We ran r²SCAN on copper zinc silicon sulfide (Cmcm) and found that its energy of formation is -0.6 eV per atom. When LiGd7Cu15TaO32 (P1) is calculated with r²SCAN+U, the energy of formation is -1.9 eV per atom. We ran r²SCAN on Ti3CuAu2 (P4/nmm) and found that its energy of formation is -0.3 eV per atom. When Ra7H12Cl2 (P-6) is calculated with r²SCAN, the energy of formation is -0.9 eV per atom. In experiments on MgCrO4 (phase not stated), the formation enthalpy is -318.3 kcal/mol. When MgCrO4 (Pnma) is calculated with r²SCAN, the energy of formation is -2.2 eV per atom. When AsPO5 (C2/c) is calculated with r²SCAN+rVV10, the energy of formation is -1.8 eV per atom. When MgZn3O4 (R3m) is calculated with HSE06, the energy of formation is -1.8 eV per atom. We ran r²SCAN on Sc2GaO (P6_3/mmc) and found that its energy of formation is -1.9 eV per atom. When FeCr(PO4)2 (C2/m) is calculated with r²SCAN+U, the energy of formation is -2.3 eV per atom. When Mg2Hg2TeSe3 (C2) is calculated with r²SCAN+rVV10, the energy of formation is -0.8 eV per atom. When Ta7Nb2Pb2 (I4/mmm) is calculated with r²SCAN, the energy of formation is 0.1 eV per atom. When LiInC2 (R-3m) is calculated with r²SCAN, the energy of formation is -0.1 eV per atom.